First-principles data

1. amorphous SiO2 with 4.1 OH per nm², tris(tert-butoxy)(hydroxy)silane adsorbed, 1.45 nm² cell, gas at 10 Pa: transition-state theory on r2SCAN+rVV10 (remark: not checked against measurements; one patch of a glass that a learned potential made; the slab has a lower form) log10 of the equilibrium fractional coverage by the intact molecule at 250 °C, ignoring reactions -1.7
2. β-Si3N4(0001) with 6.0 OH and 6.0 NH per nm², tricarbonyl(1,3-cyclohexadiene)ruthenium adsorbed, 1.50 nm² cell, gas at 10 Pa: transition-state theory on rev-vdW-DF2//r2SCAN+rVV10 (remark: not checked against measurements; the slab has a lower form) log10 of the equilibrium fractional coverage by the intact molecule at 250 °C, ignoring reactions -9.8
3. clean W(110), tetrakis(dimethylamido)hafnium adsorbed on a full inhibitor layer of trimethoxy(phenyl)silane (bound by SiPh(OMe)3 → SiC9H13O3* + ½ H2; 1.3 per nm²), less one molecule per cell,, surface cell area 1.48 nm², p = 10 Pa: transition-state theory on optB88-vdW//r2SCAN+rVV10 (remark: not checked against measurements; with estimated vibrations) log10 of the equilibrium fractional coverage by the intact molecule at 250 °C, ignoring reactions 0.0
4. clean Ru(0001), HfCl4 adsorbed on a full inhibitor layer of pyridine (bound by pyridine → pyridine*; 2.5 per nm²), surface cell area 1.57 nm², p = 10 Pa: transition-state theory on r2SCAN+rVV10 (remark: not checked against measurements; the inhibitors move aside, over an unknown barrier; with estimated vibrations) log10 of the equilibrium fractional coverage by the intact molecule at 250 °C, ignoring reactions -0.3